compound  symmetry  case  functional  remark  result
MgO  -  Au atom occupying a Mg lattice site, net spin 1 μB at charge +2 and 2 μB at charge +1  r2SCAN + one-dimensional multiphonon theory with HSE06 coupling  the spin is unsure; the carrier changes its orbital on the way; from an extrapolated curve; other routes probably dominate; such values missed their lab check badly, and real capture can be far faster  hole capture cross-section σp at 300 K via direct multiphonon emission, defect charge q = +1 before capture 5.9e-23 cm²
a-InGaZnO4 functionalized with OH at 6.9 groups/nm²  -  C atom (in C6H17HfN2O; bonded to 2 H, N and C; C-N 1.49 Å, C-C 1.52 Å) of the adsorbed product of the step O-Hf(NEtMe)3* + H2O → O-Hf(NEtMe)2(OH)* + HNEtMe (earlier: Hf(NEtMe)4 binds at O-H and loses NEtMe as HNEtMe), coverage 0.86 per nm²  r2SCAN ΔSCF on r2SCAN+rVV10 geometries  not checked against measurements; one small patch, and a learned potential made the glass; the surface is metastable, as it has a lower form; the product may have lower forms  C 1s XPS peak shift in binding energy, referenced to C with bonds to 2 H, N and C in Hf(NEtMe)4 vapour -0.66 eV; initial-state effect on the C 1s BE shift, referenced to C with 2 H, N and C neighbours in gas-phase tetrakis(ethylmethylamido)hafnium 0.18 eV; final-state part of the C 1s CLS vs. C bonded to 2 H, N and C in gas-phase TEMAH -0.84 eV
(La, P)-codoped t-Hf0.5Zr0.5O2 (P42/nmc) with dopants on 9.38% and 9.38% of cation sites, respectively  -  stress-free, one quasi-random Hf13Zr13La3P3O64 cell  r2SCAN meta-GGA  not checked against measurements; the tetragonal cell is distorted, and is tetragonal only on average  pseudocubic short-axis length 5.163 Å; intermediate pseudocubic lattice parameter 5.163 Å; largest of the three pseudocubic cell lengths 5.236 Å
α-cristobalite SiO2(101) with 4.9 single silanols per nm²  -  reaction O-Fe(iPr-amd)* + H2 → O-FeH* + HiPr-amd (co-reactant's ligand exchange; following O-H* + Fe(iPr-amd)2 → O-Fe(iPr-amd)* + HiPr-amd; the grafted Fe is bonded to one O and one OH of the surface; iPr-amd = N,N'-diisopropylacetamidinato), 1.63 nm² cell  rev-vdW-DF2//r2SCAN+rVV10  not checked against measurements  energy of adsorption before reaction, with negative values for bound states -0.08 eV; overall reaction energy, from separated reactants to separated products 1.35 eV; reaction energy from separated reactants to adsorbed products, before desorption -0.23 eV; energy needed to release the adsorbed product into the gas phase 1.57 eV
process e⁻ + Cr(CO)5(NH3) → Cr(CO)5⁻ + NH3 (DEA, gas phase)  -  -  ωB97M-V//ωB97X-D3(BJ)  not checked against measurements  thermodynamic threshold (T = 0 K) -0.75 eV
MoP  P-6m2, hexagonal  interstitial Cr atom  RPBE on r2SCAN geometries  not checked against measurements  E_sol(Cr) vs. bulk Cr 4.61 eV
uncoated rutile-phase TiO2(110)  -  ordered monolayer of the phosphonic acid C6H6F9O3P (R-PO(OH)2 → RPO3H* + H*, R = 1H,1H,2H,2H-perfluorohexyl, H* on a surface anion), 2.09 molecules per nm², 2 per cell  optB88-vdW on rev-vdW-DF2 geometries  this kind of calculation missed its lab check; sensitive to the slab's thickness; such changes were mostly too negative  coating-induced work function change Δφ from the vacuum level shift under flat-band conditions 0.01 eV
aqueous cleavage of the Si-N bond of SiCl(OH)2-NHSiH3 (a cluster model of nitride with leftover Cl) by HF with HCl  -  3 further explicit waters, etchant at 1 mol/L, its parts already together, associative path  LC-ωPBE-D3(BJ)/SMD//B3LYP-D4  this method missed its lab check; ωB97M-V's Si-N barriers are far below those from measured etch rates  effective activation Gibbs energy at 25 °C (maximum rise above the lowest preceding minimum, reactants included) 43.7 kJ mol⁻¹; log10 k (Eyring, per bond, k in s⁻¹, 25 °C, 1 M preassociated etchant) 5.1
non-crystalline Ga2O3  -  Ga atom (bonded to 5 O; 3.73 Å from the defect) at an O vacancy holding one H (charge +1; as H on metal; the missing O was bonded to 3 Ga; nearest metals Ga at 1.7 Å, Ga at 1.9 Å, Ga at 2.3 Å, Ga at 3.0 Å and Ga at 3.7 Å)  r2SCAN meta-GGA  such values missed their lab check; a learned potential made the glass  C_Q(⁷¹Ga) 17.9 MHz; η (EFG) 0.55
amorphous indium gallium oxide with an atomic In:Ga ratio of 1:2  -  O atom (bonded to 1 In and 2 Ga; 3.37 Å from the defect) at interstitial H (charge -1; as a hydroxyl; nearest metals Ga at 2.5 Å, In at 2.6 Å, Ga at 2.8 Å, In at 2.9 Å and Ga at 2.9 Å)  HSE06 on r2SCAN geometries  such values missed their lab check; a learned potential made the glass; metals trap two of the electrons, and in HSE06 such forms are almost never as stable as charge +1; includes a lasting rearrangement of the glass  ¹⁷O quadrupolar coupling constant C_Q 5.96 MHz
interstitial H near the interface of amorphous Al2O3 on SnO(001)  -  4.9 Å into the amorphous Al2O3 from interface 2, bonded to 1 O at charge +1, bonded to 2 Al at charge -1  HSE06+D3(BJ)  one site in one model; one charge is only metastable; this method missed its lab check; includes rebonding  mass-weighted displacement ΔQ between charge states +1 and 0 3.5 amu^½ Å
reaction Ru(EtCp)(dmpd)* → Ru(dmpd)* + (EtCp)* on Ru(10-15) precovered with 5.9 O per nm²  -  1.69 nm² cell, dmpd: 2,4-dimethylpentadienyl  harmonic transition-state theory on RPBE//rev-vdW-DF2  the barrier may be far too high, as the path may not begin at the reactant's lowest pose; the layer rearranges into a higher form than its reference, and a lower one may exist; the search may have missed a lower arrangement of the layer; may be too fast, as any rise to the separated fragments isn't counted  log₁₀ of the reaction probability per gas-surface collision at 300 °C, without blocking by the layer -21.1
gaseous CrO2Br2  -  name: dibromodioxochromium  binary-encounter-Bethe (BEB) theory on G0W0 levels//ωB97X-D3(BJ)  not checked against measurements  total electron-impact ionization cross section at the peak 14.0 Å²; electron impact energy at maximum σ_ion 76 eV
SiC  F-43m, cubic  in hydrostatic tension  r2SCAN meta-GGA  -  interatomic distance of the most elongated Si-C neighbor pair at 0% average linear strain 1.886 Å; interatomic distance of the most elongated Si-C neighbor pair at 0.8% average linear strain 1.901 Å; interatomic distance of the most elongated Si-C neighbor pair at 2% average linear strain 1.923 Å; interatomic distance of the most elongated Si-C neighbor pair at 4% average linear strain 1.961 Å; interatomic distance of the most elongated Si-C neighbor pair at 6% average linear strain 1.999 Å; interatomic distance of the most elongated Si-C neighbor pair at 8% average linear strain 2.037 Å
reaction Pt(MeCp)(CH3)3* + H* → Pt(CH3)3* + MeCpH* on Pt(111)  -  MeCpH: 1-methylcyclopentadiene  RPBE//rev-vdW-DF2  this method puts whole depositions too far uphill  reaction energy at infinite separation of the adsorbed species -1.64 eV
Mn substituting for Ni at the (111) twin boundary in MnP-type NiSi  -  0.88 solute atoms per nm²  LDA + Landauer transport  the same calculation in r2SCAN missed its lab check on pure metals' clean boundaries; what a magnetic solute adds depends strongly on the functional; may not be converged  solute-induced increase in specific grain boundary resistance 0.11 fΩ m²; RA product 1.55 fΩ m²; electron reflection coefficient R (mean) 49.2 %; Landauer G/A 0.3169 ×10¹⁵ S/m²
surface step Al(C2H5)3Cl* + Cu* → Al(C2H5)2Cl* + Cu(C2H5)* on the Al/Cu-terminated (101) surface of θ-CuAl2  -  -  optB88-vdW//rev-vdW-DF2  this method puts whole depositions too far uphill  reaction energy at infinite separation of the adsorbed species -0.45 eV
Ir  Fm-3m, cubic  randomly distributed substitutional Ti on Ir sites, 5.8 per 100 lattice sites  DFT (PBEsol)  -  typical Ti–Ti NN distance 3.47 Å; typical shortest Ti–Ir distance for each Ti atom 2.65 Å; typical Ir–Ir NN distance 2.69 Å
amorphous In2O3  -  O atom (bonded to 3 In; 3.79 Å from the defect) at interstitial H (charge -1; as a hydroxyl; nearest metals In at 2.5 Å, In at 2.6 Å, In at 2.8 Å, In at 2.8 Å and In at 3.0 Å)  r2SCAN meta-GGA  not checked against measurements; a learned potential made the glass; it may ionize in a larger cell; metals trap two of the electrons, and in HSE06 such forms are almost never as stable as charge +1; includes a lasting rearrangement of the glass; without the cell's charged background, about 0.2 eV higher per unit of positive charge; with the core hole its sign may differ  initial-state O 1s core-level shift (CLS) from the mean O binding energy in the defect-free film -0.41 eV; initial-state contribution to the O 1s binding energy shift, referenced to the same atom with no defect present 0.18 eV
a free-standing (001) film of 6 cation layers cut from polar orthorhombic (Pca21) ZrO2  -  polar axis c, 1×2 cell, with 2 × (OH⁻ added on the positive face and H⁺ added on the negative face), doped with 2 Ga for Zr and 1 O vacancy per 53 Å² cell, dopants in the outermost cation layer at the polarization's negative face  r2SCAN on r2SCAN+rVV10 geometries  not checked against measurements  dopant solution energy per Ga atom, β-Ga2O3 consumed and monoclinic ZrO2 released 0.024 eV per Ga
Si–C bond cleavage by aqueous OH⁻ in the low-k organosilicate cluster model Si(OH)3-CH3  -  4 further explicit waters, etchant at 1 mol/L, associative path  ωB97M-V/SMD//B3LYP-D4  this method missed its lab check; B3LYP-D4 and ωB97M-V disagree, so the saddle may be misplaced  gas-phase electronic energy term in the Gibbs free energy barrier ΔG‡ at 25 °C 124.9 kJ mol⁻¹; continuum solvation contribution to ΔG‡ at 25 °C 10.4 kJ mol⁻¹; zero-point component ΔE_ZPE of the Gibbs activation energy at 25 °C -5.2 kJ mol⁻¹; thermal enthalpy contribution to the Gibbs free energy of activation at 25 °C -2.3 kJ mol⁻¹; entropy correction (-TΔS) to the Gibbs activation energy at 25 °C 5.8 kJ mol⁻¹
reaction Si2Cl6* → SiCl2SiCl3* + Cl* on Si-terminated CoSi2(111) precovered with 5.4 CH2CHCH2 per nm²  -  1.12 nm² cell  harmonic transition-state theory on optB88-vdW//rev-vdW-DF2  the same calculation in rev-vdW-DF2 missed its lab check on clean surfaces' barriers; the surface itself rearranges; the barrier may be too high, as the path starts above the reactants' lowest state; the layer rearranges into a higher form than its reference, and a lower one may exist; the barrier may be too low, as DFT didn't follow the whole path; may be too fast, as any rise to the separated fragments isn't counted  decadic logarithm of the forward rate coefficient in s⁻¹ at 200 °C -0.1; decadic logarithm of the forward rate coefficient in s⁻¹ at 300 °C 2.2; decadic logarithm of the forward rate coefficient in s⁻¹ at 400 °C 3.8
reaction Rh(C2H4)2(acac)* → Rh(CH3C(O)CHC(CH2)O)(C2H4)2* + H* on Rh(111) precovered with 10.2 Si per nm²  -  1.57 nm² cell, acac: acetylacetonate  r2SCAN+rVV10//rev-vdW-DF2  the same calculation in rev-vdW-DF2 missed its lab check on clean surfaces' barriers; the surface itself rearranges; the slab's lower magnetic state isn't used; the clean surface's value is doubtful; it binds differently on the clean surface  TS energy shift, covered minus clean surface, gas-referenced -0.44 eV
In_1 on clean RuO2(110)  -  unreacted with the surface  r2SCAN+rVV10  this method missed its lab check; the slab's magnetism may be an artefact  E_bind vs. free atom (> 0 if bound) 3.30 eV